1. zirconium niobium molybdenum sulfide ZrNb2MoS8 (P3m1), neutral Mo on the S site (site 4 of 8), simulation box of 36 atoms: rVV10 (remark: doubtful: a label or description may not fit the structure that was computed) near-Fermi-level density of states (DOS, window half-width ≈ 0.4 eV) 0.415 states/eV per atom, spin polarisation of the electronic states near the Fermi level 5.57 %, net spin magnetic moment per cell 1.91 μB, maximum local spin moment 1.512 μB
2. copper platinum antimonide CuPtSb (F-43m): r²SCAN+SOC near-Fermi-level density of states (DOS, window half-width ≈ 0.4 eV) 0.465 states/eV per atom
3. iridium aluminum oxide IrAlO4 (I41md): TM near-Fermi-level density of states (DOS, window half-width ≈ 0.4 eV) 0.315 states/eV per atom
4. lanthanum iridium boride LaIr4B4 (P42/n), Al on the B site, 1-in-16 replacement: GGA-PBEsol near-Fermi-level density of states (DOS, window half-width ≈ 0.4 eV) 0.305 states/eV per atom
5. intermetallic MnNi6Zn (P-6m2): HSE near-Fermi-level density of states (DOS, window half-width ≈ 0.4 eV) 0.334 states/eV per atom, spin polarisation of the electronic states near the Fermi level -34.80 %, maximum local spin moment 3.931 μB
6. Fe6Co4PdNi (P4mm): r²SCAN near-Fermi-level density of states (DOS, window half-width ≈ 0.4 eV) 0.609 states/eV per atom, spin polarisation of the electronic states near the Fermi level -58.78 %, maximum local spin moment 3.097 μB
7. intermetallic Mo5RuIrAl (Pmm2), neutral Mo on the Ru site, simulation box of 32 atoms: r²SCAN near-Fermi-level density of states (DOS, window half-width ≈ 0.4 eV) 0.623 states/eV per atom
8. intermetallic Y3NiZn2Al3 (P-62m), neutral vacancy on the Y sublattice, simulation box of 27 atoms: WC near-Fermi-level density of states (DOS, window half-width ≈ 0.4 eV) 0.693 states/eV per atom
9. LaNi2GeN (C2/c), neutral Ni vacancy, 30-atom cell: GGA-PBEsol near-Fermi-level density of states (DOS, window half-width ≈ 0.4 eV) 0.643 states/eV per atom
10. scandium bismuth selenide Sc3Bi2Se (C2/m), neutral vacancy on the Se sublattice, simulation box of 36 atoms: GGA-PBEsol near-Fermi-level density of states (DOS, window half-width ≈ 0.4 eV) 0.477 states/eV per atom
11. Ba6NO3F2 (C2/m): HSE12 near-Fermi-level density of states (DOS, window half-width ≈ 0.4 eV) 0.172 states/eV per atom
12. intermetallic Pd8TaIn7 (I4mm), pair in the close arrangement: GGA-PBEsol near-Fermi-level density of states (DOS, window half-width ≈ 0.4 eV) 0.445 states/eV per atom
13. intermetallic SrScPt2In (I-4m2), neutral vacancy on the Sc sublattice, simulation box of 25 atoms: r²SCAN near-Fermi-level density of states (DOS, window half-width ≈ 0.4 eV) 0.574 states/eV per atom
14. Ti2FeIr (P4/mmm), neutral Fe vacancy, 32-atom cell: vdW-DF-cx near-Fermi-level density of states (DOS, window half-width ≈ 0.4 eV) 0.789 states/eV per atom, spin polarisation of the electronic states near the Fermi level 19.63 %, net spin magnetic moment per cell 2.462 μB, maximum local spin moment 0.879 μB
15. platinum boride Pt2B (P63/mmc), Ga on the Pt site, 1-in-16 replacement: r²SCAN near-Fermi-level density of states (DOS, window half-width ≈ 0.4 eV) 0.382 states/eV per atom
16. AlB2-type NbB2 (P6/mmm), Pd substituting for Nb, 1 in 8: GGA-PBEsol near-Fermi-level density of states (DOS, window half-width ≈ 0.4 eV) 0.308 states/eV per atom